Compound	Symmetry	Case	Theory	Bond distance r_Ni–Al (bond with the largest elongation, shear strain 17.5%) [Å]
NiAl (nickel monoaluminide)	Pm-3m	(110)[001] shear at a constant hydrostatic pressure of 8 GPa, other stress components relaxed, stress and strain relative to the hydrostatic state	DFT-r2SCAN	2.703